DFT results

polar o-HfO₂ co-doped on the cation sublattice with Al (6.25%) and Mo (3.12%), mechanically free, single Hf₂₉Al₂MoO₆₄ SQS, monodomain, long axis as 1, polarization as 3, sign of P taken from the fluorite reference
functional: HSE06
remark: not checked against measurements
d33,f piezo coefficient of a clamped thin film (c-axis direction): -4.98 pm/V

wurtzite ZnO with 8.33% Cd on the cation sublattice, single-domain (0001) epitaxial film, +3% biaxial strain, alloy modeled by one Zn₄₄Cd₄O₄₈ SQS
functional: r²SCAN
remark: the same calculation in r2SCAN+rVV10 missed its lab check
d33,f along the film normal: 12.20 pm/V

wurtzite-structure ZnO containing 25 at.% sodium and 25 at.% boron relative to total cations, 0 GPa, Zn₂₄Na₁₂B₁₂O₄₈ quasirandom supercell, single configuration, one polar domain
functional: LDA
remark: the same calculation in r2SCAN+rVV10 missed its lab check
d33,f piezo coefficient of a clamped thin film (c-axis direction): 8.21 pm/V